First-principles data

## inverse perovskite Sc₃AlN
r2SCAN results
mean interband ε2 from 800 to 2500 nm: 5.0

## hexagonal HoAuSn (space group P6₃mc, hexagonal)
r2SCAN results
mean interband ε2 from 800 to 2500 nm: 12

## tetragonal ordered Hf₀.₅Ti₀.₅CuGe₂ (space group P4mm, tetragonal)
r2SCAN results
mean interband ε2 from 800 to 2500 nm: 32

## orthorhombic La₂Cu₂Sn₃ (space group Cmcm, orthorhombic)
r2SCAN results
mean interband ε2 from 800 to 2500 nm: 27

## tetragonal Ba₂Bi (space group I4/mmm, tetragonal)
r2SCAN+rVV10 results
mean interband ε2 from 800 to 2500 nm: 4.6

## orthorhombic Zr₃ZnS (space group Cmcm, orthorhombic)
r2SCAN results
mean interband ε2 from 800 to 2500 nm: 31

## rhombohedral TiTa₃Cr₈ (space group R3m, rhombohedral)
r2SCAN results
mean interband ε2 from 800 to 2500 nm: 29

## tetragonal Ti₂MoSn (space group P4/mmm, tetragonal)
r2SCAN results
mean interband ε2 from 800 to 2500 nm: 33